Computed values

the gas-phase dissociation PhCN → C7H4N (SMILES N#Cc1[c]cccc1) + H (parent molecule: benzonitrile) was studied in r²SCAN-D4//ωB97X-D3(BJ) (remark: not checked against measurements), where its bond dissociation energy (BDE) at 0 K equals 4.63 eV.
Within r²SCAN-D4//ωB97X-D3(BJ), the dissociation of gaseous Se(SiH3) into Se and SiH3 (remark: not checked against measurements) is found to have a bond dissociation energy (BDE) at 0 K of 3.15 eV.
the gas-phase dissociation HfCl3(NEt2) → HfCl3 + NEt2 was studied in ωB97M-V//ωB97X-D3(BJ) (remark: not checked against measurements), where its bond dissociation energy (BDE) at 0 K equals 4.22 eV.
Within B2GP-PLYP-D3(BJ)//ωB97X-D3(BJ), the gas-phase dissociation Ni(CO)(PMe3) → Ni(CO) + PMe3 (remark: not checked against measurements) is found to have a bond dissociation energy (BDE) at 0 K of 2.19 eV.